Computed values

[r²SCAN] Bi2O2Te (I4/mmm): field gradient Vzz (Bi) = -11.4 ×10²¹ V/m², field gradient's asymmetry (Bi) = 0.00, quadrupole coupling size (Bi) = 116 MHz, highest NQR line (Bi) = 19.4 MHz, field gradient Vzz (O) = -0.93 ×10²¹ V/m², field gradient's asymmetry (O) = 0.00
[r2SCAN shifted to the HSE06 gap] Sc2SnSe4 (No. 63): theoretical onset above band gap = 0.61 eV, onset of direct absorption at 10 per μm = 2.53 eV, direct absorption at 589 nm = 2.5 per μm, efficiency of an ideal solar cell 0.5 μm thick by direct absorption = 15.8 %
[r²SCAN] CoPtSi4 (No. 166): interband ε2 (0.5 eV) = 56, interband ε2 (0.75 eV) = 46, interband ε2 (1 eV) = 19, interband ε2 (1.25 eV) = 12, interband ε2 (1.5 eV) = 9.9, interband ε2 (2 eV) = 8.3
[r2SCAN+U+rVV10] KAg2MnBr6 (P1): distance to the next valence band of its spin = 0.02 eV
[HSE06] CaZn3F8 (Cm): theoretical band gap = 6.41 eV
[r²SCAN] PdCu7 (No. 225): nearest neighbours (Cu–Cu) = 2.57 Å, nearest neighbours (Pd–Cu) = 2.57 Å
[r²SCAN] ZrInSn2 (No. 123): permittivity at 633 nm (ε1) = -12, permittivity at 633 nm (ε2) = 30
[r2SCAN+rVV10] ZnZrCl6 (No. 163): electron density of states mass = 3.7 m_e, effective density of conduction states at 300 K = 1.8e+20 per cm³, distance to the next conduction band = 0.00 eV, hole mass = 5.6 m_e, hole density of states mass = 14 m_e, effective density of valence states at 300 K = 1.3e+21 per cm³
[r²SCAN] Au7Zn3 (No. 12): absorption of a small sphere in water (400 to 700 nm) = 24 μm²/μm³, absorption of a small sphere in water (700 to 1350 nm) = 1.5 μm²/μm³
[r²SCAN] FeCo5 (P-3m1): magnetic moment = 2.06 μB/atom
[r2SCAN+rVV10] C6H4BO2Cl (No. 15): mean Bader basin volume (C) = 10.0 Å³, mean Bader basin volume (H) = 6.4 Å³, mean Bader basin volume (B) = 2.1 Å³, mean Bader basin volume (O) = 16.1 Å³, mean Bader basin volume (Cl) = 32.7 Å³
[r²SCAN] Ba2PtGa7 (No. 115): interband ε2 (3 eV) = 13, interband ε2 (5 eV) = 7.0